Computed values

- Na₂AlH₅ (P4/mmm): DFT-PBEsol bulk modulus B_0 25 GPa